First-principles data

mBJ gives GeSi3O8 in C2 (ε_biax = +2% in the (001) plane) a hole mass (harmonic mean over directions) of 3.323 m_e. DFT-PBEsol predicts that Li6TeO6 in R-3 (remark: doubtful) has a hole mass (harmonic mean over directions) of 6.343 m_e. PBE+D3(BJ) gives Sn5S3Se7 in Cm (ε_biax = +1.6% in the (010) plane) (remark: doubtful) a hole mass (harmonic mean over directions) of 0.381 m_e. DFT-PBEsol predicts that Mg5HgSTe2Se3 in Cm (ε_biax = -1.2% in the (100) plane) has a hole mass (harmonic mean over directions) of 0.429 m_e, an energy relative to the unstrained cell of 1.439 meV/atom and a mean in-plane stress, positive in tension of -0.672 GPa. DFT-r2SCAN gives Ca2GeO4 in Pbam a hole mass (harmonic mean over directions) of 1.960 m_e. vdW-DF-cx gives cubic perovskite BaTiO3 (-0.5% uniaxial deformation along [110]) a hole mass (harmonic mean over directions) of 1.108 m_e, an energy relative to the unstrained cell of 0.304 meV/atom and a uniaxial stress, positive in tension of -1.588 GPa. DFT-PBE predicts that corundum (Al2O3) (ε_biax = -2.4% in the (0001) plane) has a hole mass (harmonic mean over directions) of 1.232 m_e, an energy relative to the unstrained cell of 18.64 meV/atom and a mean in-plane stress, positive in tension of -14.33 GPa. DFT-r2SCAN gives Pb5STe4 in I4/mmm (ε_biax = +1% in the (001) plane) a hole mass (harmonic mean over directions) of 0.124 m_e. DFT-PBEsol predicts that La2Sc2InGa2N7 in Imm2 (lattice fixed to that of Y2Sc2InGa2N7) (remark: doubtful: the gap is so narrow that the bands may be inverted) has a hole mass (harmonic mean over directions) of 0.583 m_e. DFT-r2SCAN predicts that HgZnS2 in P63mc (sheared by +2.25% between the [1-100] and [0001] axes) has a hole mass (harmonic mean over directions) of 0.286 m_e, an energy relative to the unstrained cell of 0.725 meV/atom and a shear stress of 0.457 GPa. DFT-PBEsol gives rhombohedral perovskite KNbO3 (remark: doubtful) a hole mass (harmonic mean over directions) of 1.587 m_e. DFT-PBEsol gives Mg3CdZn2Se6 in P3m1 a hole mass (harmonic mean over directions) of 0.427 m_e. DFT-PBEsol gives LaP3O9 in C2221 (remark: doubtful) a hole mass (harmonic mean over directions) of 3.267 m_e. PBEsol+D3 predicts that cubic CsTlCl3 in Fm-3m (+3% uniaxial strain along [111]) has a hole mass (harmonic mean over directions) of 0.504 m_e. DFT-PBE predicts that Ga2Al2SiO8 in C2/m (+0.8% biaxial strain in the (001) plane) (remark: doubtful) has a hole mass (harmonic mean over directions) of 3.572 m_e. PBE+D3(BJ) predicts that GaAl2P2N in Imm2 has a hole mass (harmonic mean over directions) of 0.324 m_e.